Simulation summary

crystal	symmetry	theory	magnetic moment [μ_B/atom]
Hf2Co2Al	Immm	r²SCAN	0.00
Ti3PdZn2	Pmmm	r²SCAN	0.00
Li6MnV3(PO4)6	P1	r2SCAN+U	0.25
Rb2CaNiCl6	R-3m	r2SCAN+U+rVV10	0.00
CrMnBeAl	F-43m	r²SCAN	0.00
FeCoGaAl	Pmmm	r²SCAN	0.20
Ti4MnIr3	I4/mmm	r²SCAN	0.00
SrRh3C	Pm-3m	r²SCAN	0.11
TiNb4Te8	P63/mmc	r2SCAN+rVV10	0.00
VNi2Rh5	Fmm2	r²SCAN	0.39
LiNiTc2O8	P-3m1	r2SCAN+U	0.08
LiCa3PtO6	R-3c	r²SCAN	0.09
V12CuGe3	Pmmm	r²SCAN	0.00
Rh4IrCu	C2/m	r²SCAN	0.03
ZrCo4Ni	F-43m	r²SCAN	1.09
TlIrTeO6	Imma	r²SCAN	0.00